DFT (PBEsol) gives F diffusion in bulk Cu (remark: the same calculation in r2SCAN missed its lab check) a F–V pair migration energy (Cu sites) of 1.06 eV and an activation energy for interstitial F migration of 0.21 eV.